DFT (r2SCAN) run on Ba2CaNbO6(010) slab (space group #12), film 11.9 angstroms in thickness finished: mean distance to the nearest neighbour = 2.156 Å, distance between the film's outermost nuclei = 11.26 Å, shortest distance between two atoms = 1.860 Å